Simulation summary

Compound; Case; Method; Remark; Lattice constant a [Å]; Lattice constant b [Å]; Lattice constant c [Å]
polar orthorhombic Hf0.5Zr0.5O2 (space group Pca2_1) with 3.12% of the cations replaced by Mg and 6.25% by Ta; fully relaxed, single Zr15Hf14Ta2MgO64 SQS; DFT (PBEsol); not checked against measurements; 5.235; 5.020; 5.047